[HSE06 on r2SCAN geometries] InGaZnO₄ in the amorphous phase, O atom (bonded to 2 In and 1 Ga; 3.22 Å from the defect) at interstitial H (charge +1; as a hydroxyl; nearest metals Zn at 2.2 Å, In at 2.5 Å, In at 2.6 Å, Ga at 2.6 Å and In at 2.7 Å) (remark: such values missed their lab check; a learned potential made the glass): ¹⁷O C_Q = 4.70 MHz